Computed values

1. Pt6Ga8Si (R-3), (10-11) surface, 11.7 Å film: r²SCAN+SOC work function 4.7 eV
2. Fe<sub>2</sub>Ni<sub>6</sub>Pd, (001) film, around 7 Å in thickness, indices relative to the ordered structure's axes, outermost Ni exchanged for Co: LDA work function 4.2 eV
3. Hf3RhS6 (R-3), (11-20) surface, 9.1 Å film: r2SCAN work function 5.1 eV
4. Si<sub>2</sub>Te<sub>3</sub> (P-31m), sheet, 2-layer: rVV10 work function 4.9 eV